Within r2SCAN+rVV10, the ligand transfer F* + Al(CH3)3 → CH3* + AlF(CH3)2, which hands CH3 to a top Hf atom (originally bonded to 5 F and 1 O) on amorphous HfO2 with 6.7 F per nm² (1.19 nm² cell) (remark: this method missed its lab check on barriers; a higher saddle may lie on the way; a lower path may exist; one patch of a glass that a learned potential made; the surface is metastable, as it has a lower form) is found to have a barrier height measured from the adsorbed state of 0.50 eV, a relative energy of the transition state, with the separated reactants as zero of -0.74 eV, a reverse barrier height referenced to the adsorbed products of 0.76 eV and an effective activation energy E_a,eff (largest uphill climb from any state to a later one, desorption included) of 1.67 eV.

Within r2SCAN on r2SCAN+rVV10 geometries, the reaction Si-H + HF → Si-F + H2 of one molecule with one Si-H bond in hydrogenated amorphous silicon carbonitride (SiCN:H) with 21% H (modelled as Si46N32C26H28) (at one 1.49 Å bond picked as typical, with the attacked Si bonded to H at 1.49, N at 1.80, C at 1.88 and C at 1.96 Å, and the leaving H to 1 Si) (remark: not checked against measurements; the glass is a bond-switching model; this glass's gap and easiest reactions may be those of defects) is found to have a relative energy ΔE of the reactant complex (free gas + empty glass = 0) of -0.40 eV.

chd adsorbed on Mo(110) precovered with 10.7 H per nm² (1.12 nm² cell, chd: 1,3-cyclohexadiene) was studied in rev-vdW-DF2, where its d(C_ads–Mo_surf), shortest equals 2.20 Å, its d(H_ads–Mo_surf), shortest equals 2.14 Å and its d_max(C-C) within the adsorbate equals 1.54 Å.

The reaction O-SiMe2(NMe2)* + H → O-SiMe(NMe2)* + CH4 (ligand's removal by a hydrogen atom; following O-H* + SiMe2(NMe2)2 → O-SiMe2(NMe2)* + HNMe2; the grafted Si is bonded to one O of the surface) on hydroxylated α-cristobalite SiO₂(101) with 4.9 single silanols per nm² (1.63 nm² cell) was studied in rev-vdW-DF2//r2SCAN+rVV10 (remark: not checked against measurements), where its energy of adsorption before reaction, with negative values for bound states equals -0.05 eV, its reaction energy from separated reactants to separated products equals -0.78 eV, its energy of reaction from isolated reactants to adsorbed products, before any product desorbs equals -0.95 eV and its energy needed to release the adsorbed product into the gas phase equals 0.17 eV.

an F atom in an interstitial site of the asymmetric 70° (10 -6 -4 1)/(8 -6 -2 -9) GB in hcp Ru (site ranked 72 of 79 from the most stable by a learned potential, 0.99 solute atoms per nm²) was studied in PBEsol + Landauer transport (remark: the same calculation in r2SCAN missed its lab check on pure metals' clean boundaries; it moved off that site as it relaxed), where its change in specific resistance relative to the clean grain boundary equals 0.124 fΩ m², its AR equals 0.886 fΩ m², its average electron reflection coefficient, incident from the (10 -6 -4 1) grain equals 55.5 %, its average electron reflection coefficient, incident from the (8 -6 -2 -9) grain equals 60.9 % and its Landauer conductance per unit area equals 0.6566 ×10¹⁵ S/m².

The initial uptake of methoxo(methyl)bis(methylcyclopentadienyl)hafnium with no inhibitor on uncovered Cu(111) compared with a SiOCH surrogate, methylated amorphous SiO₂ carrying 2.8 Si-bound CH₃ and 1.4 OH per nm² (precursor at 10 Pa) was studied in transition-state theory on optB88-vdW//r2SCAN+rVV10 (no better than guessing on published processes) (remark: r2SCAN+rVV10 missed its lab check on sticking probabilities; first steps on ideal surfaces, not a film's selectivity; one patch of a glass that a learned potential made; the limits are for a further step that takes 1 s or no time; the slab may have a lower form; this approach missed its lab check on selectivity; uptake on Cu(111) may be too high), where its lower bound on the base-10 logarithm of the uptake rate on Cu(111) relative to SiOCH at 150 °C equals -10.1, its lower bound on the base-10 logarithm of the uptake rate on Cu(111) relative to SiOCH at 250 °C equals -8.5, its lower bound on the base-10 logarithm of the uptake rate on Cu(111) relative to SiOCH at 350 °C equals -6.9, its upper bound of log_10(r_Cu(111)/r_SiOCH), r = uptake rate, at 150 °C equals -1.9, its upper bound of log_10(r_Cu(111)/r_SiOCH), r = uptake rate, at 250 °C equals -1.8 and its upper bound of log_10(r_Cu(111)/r_SiOCH), r = uptake rate, at 350 °C equals -1.4.

Within r2SCAN+rVV10, the band of the bend of OH bonded to two Al and Hf (the 2nd highest in wavenumber of 3 such; one mode per cell) at the reacting site after the step O-H* + Hf(MeCp)2Me(OMe) → O-Hf(MeCp)2(OMe)* + CH4 on hydroxylated α-Al₂O₃(0001) (15.3 bridging OH/nm²) (1.4 nm² cell) (remark: the product may have lower forms) is found to have a relative contribution of the named vibration to the band of 67 %.

e + AlF₃ → F + AlF₂+ + 2e (dissociative ionization, gas phase) was studied in B2GP-PLYP-D3(BJ)//ωB97X-D3(BJ) (remark: not checked against measurements), where its minimum energy thermochemically required for the reaction at 0 K equals 15.25 eV.

An O atom (bonded to 1 In and 2 Ga; 3.44 Å from the defect) (the higher in coupling of 2 such) at an O vacancy (charge +2; the missing O was bonded to 1 In and 2 Ga; nearest metals Ga at 1.7 Å, Ga at 1.9 Å, In at 2.2 Å, In at 3.2 Å and Ga at 3.5 Å) in amorphous ternary oxide containing indium and gallium in a mole ratio of 1 to 2 was studied in HSE06 on r2SCAN geometries (remark: such values missed their lab check; a learned potential made the glass), where its ¹⁷O quadrupolar coupling constant C_Q equals 6.34 MHz.

The reaction Si3H8(g) + H* → Si2H5* + SiH4(g) (exchange with a surface group; the molecule's Si atom gives one of its own H atoms to the leaving group, and takes the surface's) at a surface Ge atom next to Ge on Si(001)-(2×1)-H surface (2.36 nm² cell) was studied in transition-state theory on ωB97M-V//r2SCAN+rVV10 with a CCSD(T) cluster correction (remark: not checked against measurements), where its log10[k(800 °C)/s⁻¹], starting from the adsorbed state equals 3.4 and its log10[k(1000 °C)/s⁻¹], starting from the adsorbed state equals 4.8.

An O atom (bonded to N) of intact adsorbed NO on 0.25 ML O(fcc)/Ir(111)-(2×2) (coverage 0.98 per nm²) was studied in r2SCAN ΔSCF on r2SCAN+rVV10 geometries (remark: not checked against measurements), where its oxygen 1s core-electron binding energy shift (ΔCEBE) from O bonded to 2 H in gaseous H₂O, after addition of the work function of the surface without adsorbate equals -1.42 eV, its O 1s BE shift due to initial-state effects, relative to O with bonds to 2 H in H₂O vapor, with the adsorbate-free surface's WF added equals 4.62 eV and its O 1s binding-energy shift due to final-state effects, relative to oxygen bonded to 2 hydrogen atoms in gaseous H₂O, after adding the work function of the surface without adsorbates equals -6.04 eV.

A Ga vacancy defect paired with a substitutional N impurity at the O site (Vac_Ga–N_O) in β-Ga₂O₃ (C2/m, no. 12) (charge -1, spin 1/2, on the Ga site with 4 O at a mean 1.84 Å and the O site with 3 Ga at a mean 1.87 Å, about C1 symmetry, nucleus: Ga with 5 O at 1.92 to 2.01 Å and 1 N at 2.12 Å, part of the defect, 2.12 Å from the atom with the most spin) was studied in HSE06 (remark: this charge is never the stable one), where its ⁶⁹Ga quadrupole coupling constant equals -21.6 MHz, its quadrupole asymmetry parameter equals 0.16, its local spin population from Voronoi analysis equals -0.003 electrons, its site-projected net spin of s character (PAW sphere) equals -0.003 electrons, its p-orbital spin population in the atom's PAW sphere equals -0.004 electrons and its d contribution to the site's PAW-sphere spin magnetisation equals 0.001 electrons.

Within PBE0-D3(BJ)//ωB97X-D3(BJ), the reactant complex of the gas-phase reaction Hf(CH3O)3Cp + Si(O)(OSiH3)2 → Hf(OSi(OCH3)(OSiH3)2)(CH3O)2Cp (singlet; second reactant: a molecular model of a silanone, which is an Si=O; surface modeled: silica) (remark: not checked against measurements) is found to have a relative enthalpy at 298 K (vs. separated reactants) of -202.4 kJ/mol.

the reaction Al(iPr-amd)Cl* → Al(iPr-amd)* + Cl* on Al-terminated θ-CuAl2(001) (iPr-amd: N,N'-diisopropylacetamidinate) was studied in RPBE//rev-vdW-DF2 (remark: the top lies below the separated reactants or products), where its E_TS − E_IS, with the adsorbed reactant as initial state equals -0.36 eV.

the reaction Ti(CH3CH(CH2)CH3)Br3* + H* → TiBr3* + CH3CH(CH3)CH3* on Al-terminated Al3Ti(110) was studied in harmonic transition-state theory on rev-vdW-DF2 (remark: this method missed its lab check on barriers), where its log10 of the site-normalized forward rate constant in s⁻¹ at unit coverages, 200 °C equals 5.0, its log10 of the site-normalized forward rate constant in s⁻¹ at unit coverages, 300 °C equals 6.5 and its log10 of the site-normalized forward rate constant in s⁻¹ at unit coverages, 400 °C equals 7.6.

Within harmonic transition-state theory on r2SCAN+rVV10//rev-vdW-DF2, SiClCH₂CHCH₂* → CH₂CHCH₂* + SiCl* over Ni-terminated δ-Ni₂Si (100) (b < a < c) (remark: the same calculation in rev-vdW-DF2 missed its lab check on barriers; the surface itself rearranges) is found to have a 200 °C forward rate constant, log10(k/s⁻¹) of 5.3, a 300 °C forward rate constant, log10(k/s⁻¹) of 6.7, a 400 °C forward rate constant, log10(k/s⁻¹) of 7.7 and a log₁₀(k_−1/s⁻¹), reverse step, per site with θ = 1 for each reacting adsorbate, T = 300 °C of 7.8.